First-principles data

DFT-PBE run on AuPb2Sn2 (Aea2), (100) facet, 6.9 Å thick film finished: average nearest-neighbor distance = 2.801 angstrom, film thickness (nucleus to nucleus) = 5.926 angstrom, smallest interatomic separation = 2.728 angstrom
DFT-PBEsol run on ordered W0.75Mo0.25Si2 (Immm), (010) facet, 11.7 Å thick film finished: average nearest-neighbor distance = 2.551 angstrom, film thickness (nucleus to nucleus) = 10.25 angstrom, smallest interatomic separation = 2.509 angstrom
DFT-PBE run on ZrTiW2N2 (Amm2), (010) facet, 7.0 Å thick film (remark: doubtful: the cell's symmetry or starting geometry may have kept it from a lower structure) finished: average nearest-neighbor distance = 2.088 angstrom, film thickness (nucleus to nucleus) = 6.053 angstrom, smallest interatomic separation = 2.005 angstrom
DFT-PBE run on In3AlP4 (Cm), (010) surface, 6.2 Å film finished: average nearest-neighbor distance = 2.462 angstrom, film thickness (nucleus to nucleus) = 4.695 angstrom, smallest interatomic separation = 2.340 angstrom
DFT-PBEsol run on TiRhCoAl (P4mm), (110) surface, 6.4 Å film finished: average nearest-neighbor distance = 2.475 angstrom, film thickness (nucleus to nucleus) = 4.444 angstrom, smallest interatomic separation = 2.365 angstrom
DFT-PBEsol run on CsLuS2 (P63/mmc), (11-20) facet, 3.9 Å thick film finished: average nearest-neighbor distance = 2.767 angstrom, film thickness (nucleus to nucleus) = 2.839 angstrom, smallest interatomic separation = 2.531 angstrom
DFT-PBE run on TiNbC2 (R-3m), (10-10) surface, 5.4 Å film finished: average nearest-neighbor distance = 2.020 angstrom, film thickness (nucleus to nucleus) = 4.188 angstrom, smallest interatomic separation = 1.997 angstrom
DFT-PBE run on TaIrSi2 (Pmn21), (110) facet, 10.0 Å thick film finished: average nearest-neighbor distance = 2.448 angstrom, film thickness (nucleus to nucleus) = 9.521 angstrom, smallest interatomic separation = 2.319 angstrom
DFT-PBEsol run on ordered CrBr1.5Cl1.5, 2D form finished: average nearest-neighbor distance = 2.383 angstrom, distance between the outermost atomic planes = 2.941 angstrom, a = 6.102 angstrom, b lattice parameter = 10.60 angstrom, average bond length from Br to its 2 closest atoms = 2.472 angstrom, average bond length from Cl to its 2 closest atoms = 2.332 angstrom
DFT-PBE run on TiNbAl6 (C2/m), (010) surface, 7.7 Å film finished: average nearest-neighbor distance = 2.698 angstrom, film thickness (nucleus to nucleus) = 5.832 angstrom, smallest interatomic separation = 2.668 angstrom
DFT-PBEsol run on ordoñezite (zinc antimonate), (001) facet, 4.7 Å thick film finished: average nearest-neighbor distance = 1.899 angstrom, film thickness (nucleus to nucleus) = 3.806 angstrom, smallest interatomic separation = 1.863 angstrom
DFT-PBE run on InScAl2O6 (P21/c), (001) facet, 7.7 Å thick film finished: average nearest-neighbor distance = 1.853 angstrom, film thickness (nucleus to nucleus) = 6.724 angstrom, smallest interatomic separation = 1.725 angstrom
DFT (LDA) run on MnNiZn2 (P4/mmm), (110) facet, 5.6 Å thick film finished: average nearest-neighbor distance = 2.428 angstrom, film thickness (nucleus to nucleus) = 3.842 angstrom, smallest interatomic separation = 2.363 angstrom
DFT-PBEsol run on Mg3Au (P63/mmc), (0001) facet, 12.7 Å thick film finished: average nearest-neighbor distance = 2.738 angstrom, film thickness (nucleus to nucleus) = 11.18 angstrom, smallest interatomic separation = 2.682 angstrom
DFT-PBEsol run on ZrNb3 (Cmmm), (010) facet, 7.2 Å thick film finished: average nearest-neighbor distance = 2.812 angstrom, film thickness (nucleus to nucleus) = 4.996 angstrom, smallest interatomic separation = 2.753 angstrom
rev-vdW-DF2 run on 2H-molybdenum ditelluride (P63/mmc), 2D form, 4-layer-thick film finished: average nearest-neighbor distance = 2.729 angstrom, distance between the outermost atomic planes = 24.91 angstrom, mean interlayer spacing ⟨d⟩ = 7.096 angstrom
DFT-PBEsol run on FeCo2Ni (P4/mmm), (110) facet, 3.5 Å thick film finished: average nearest-neighbor distance = 2.340 angstrom, film thickness (nucleus to nucleus) = 1.917 angstrom, smallest interatomic separation = 2.284 angstrom
DFT-PBEsol run on ordered Zr0.5Ti0.5O2 (Pmn21), (100) facet, 5.8 Å thick film finished: average nearest-neighbor distance = 1.840 angstrom, film thickness (nucleus to nucleus) = 5.122 angstrom, smallest interatomic separation = 1.805 angstrom
DFT-PBEsol run on Ti4CN3 (C2/m), (010) facet, 7.5 Å thick film finished: average nearest-neighbor distance = 2.022 angstrom, film thickness (nucleus to nucleus) = 6.072 angstrom, smallest interatomic separation = 1.965 angstrom
DFT-PBEsol run on MgFe2O3 (I4/mmm), (001) facet, 12.9 Å thick film finished: average nearest-neighbor distance = 2.082 angstrom, film thickness (nucleus to nucleus) = 10.89 angstrom, smallest interatomic separation = 2.060 angstrom
DFT-PBE run on molybdenum mononitride (P63/mmc), (11-20) facet, 4.3 Å thick film finished: average nearest-neighbor distance = 2.072 angstrom, film thickness (nucleus to nucleus) = 2.737 angstrom, smallest interatomic separation = 2.045 angstrom
DFT-PBEsol run on RuFe2Ni (P4/mmm), (110) surface, 4.2 Å film finished: average nearest-neighbor distance = 2.432 angstrom, film thickness (nucleus to nucleus) = 2.457 angstrom, smallest interatomic separation = 2.421 angstrom
DFT-PBE run on Ga5AlN6 (P31m), (10-10) surface, 9.6 Å film finished: average nearest-neighbor distance = 1.901 angstrom, film thickness (nucleus to nucleus) = 8.083 angstrom, smallest interatomic separation = 1.849 angstrom
DFT-PBE run on rock-salt ScSe (Fm-3m), (001) surface, 10.9 Å film finished: average nearest-neighbor distance = 2.710 angstrom, film thickness (nucleus to nucleus) = 8.925 angstrom, smallest interatomic separation = 2.667 angstrom
DFT-PBEsol run on IrAl3 (Pm-3m), (111) facet, 11.1 Å thick film finished: average nearest-neighbor distance = 2.649 angstrom, film thickness (nucleus to nucleus) = 9.069 angstrom, smallest interatomic separation = 2.617 angstrom
DFT-PBEsol run on vacancy-ordered double perovskite Rb2PdCl6 (Fm-3m), (111) surface, 22.7 Å film finished: average nearest-neighbor distance = 2.568 angstrom, film thickness (nucleus to nucleus) = 19.81 angstrom, smallest interatomic separation = 2.316 angstrom
DFT-PBEsol run on PtPb (P63/mmc), (10-10) surface, 3.7 Å film finished: average nearest-neighbor distance = 2.754 angstrom, film thickness (nucleus to nucleus) = 2.206 angstrom, smallest interatomic separation = 2.736 angstrom
DFT-PBEsol run on rock-salt HfN (Fm-3m), (001) surface, 6.7 Å film finished: average nearest-neighbor distance = 2.185 angstrom, film thickness (nucleus to nucleus) = 4.665 angstrom, smallest interatomic separation = 2.119 angstrom
PBE+D3(BJ) run on CdSiS3 (P3m1), 2D form, 1 monolayer finished: average nearest-neighbor distance = 2.419 angstrom, distance between the outermost atomic planes = 6.254 angstrom, a = 3.460 angstrom
DFT-PBEsol run on tellurium-I, (10-11) facet, 14.8 Å thick film finished: average nearest-neighbor distance = 2.896 angstrom, film thickness (nucleus to nucleus) = 13.00 angstrom, smallest interatomic separation = 2.744 angstrom
DFT-PBE run on ordered Ga0.5Al0.5Sb (Cm), (010) facet, 11.0 Å thick film finished: average nearest-neighbor distance = 2.780 angstrom, film thickness (nucleus to nucleus) = 9.174 angstrom, smallest interatomic separation = 2.695 angstrom
DFT-PBE run on Hf4CN (Cmmm), (010) surface, 7.6 Å film finished: average nearest-neighbor distance = 2.230 angstrom, film thickness (nucleus to nucleus) = 6.656 angstrom, smallest interatomic separation = 2.195 angstrom